First-principles data

Calculations on MgNiFeRuO6 (R3) with r²SCAN yield a resultant moment per magnetic site with spin orientations relaxed of 2.00 Bohr magnetons.
With r²SCAN, we obtain for a (210) slab of Ba4Be3Si20 (Pm-3n) a surface energy of 0.97 J m⁻².
Calculations on Li2MnGeO4 (Pmn2_1) with r2SCAN+U yield a shear modulus of 41 GPa and a Young's modulus (Y) of 106 GPa.
With the RPA on formation and cohesion (on r2SCAN's orbitals), we obtain for TiWN2 (P4/mmm) an E_coh (RPA) of 6.44 eV per atom.
Calculations on VMn3Al2C2 (P6_3/mmc) with r²SCAN yield a calculated VBM–CBM gap of 0.00 eV.
Calculations on Al2ZrN3 (P3m1) with r²SCAN yield a crystal density of 4.70 g/cm³, an energy above the lowest-energy combination of other phases of 34 meV/atom, a cohesive energy (E_coh) of 6.24 eV per atom and a density of states at the Fermi level of 0.10 per eV per atom.
With r2SCAN+rVV10, we obtain for TlBiTeSe (R-3m) a crystal density of 8.04 g/cm³, an energy above the lowest-energy combination of other phases of 7 meV/atom and a cohesive energy (E_coh) of 2.94 eV per atom.
With r²SCAN, we obtain for FeTa3N6 (Cm) a maximum on-site magnetic moment of 3.47 Bohr magnetons, a magnetic polarization J of 0.00 T and a lowest energy among non-FM spin configurations, referenced to FM of -248 meV per magnetic atom.
With HSE, we obtain for Al2BiP (I-42d) a calculated VBM–CBM gap of 1.45 eV.
With HSEsol, we obtain for Li2Mg4BeSe6 (I-4) a V/N of 22.0 A^3/atom.
Calculations on ZrRuP2 (Immm) with r2SCAN+rVV10 yield a ΔE_f of -0.94 eV per atom.
Calculations on MnFeScRhO6 (P3m1) with r2SCAN+U yield a net magnetic moment μ of 0.00 Bohr magnetons per atom.